{"compound": "Zn2GaMg", "space_group": "C2/m, No. 12", "method": "DFT (r2SCAN)", "mean distance from Mg to its 12 nearest neighbours [Å]": 2.867}
{"compound": "LiMgIr4Sn4", "space_group": "P21/m, No. 11", "system": "2 + 2 superlattice", "method": "DFT (r2SCAN)", "mean distance from Mg to its 12 nearest neighbours [Å]": 2.953, "mean distance from Li to its 12 nearest neighbours [Å]": 2.914}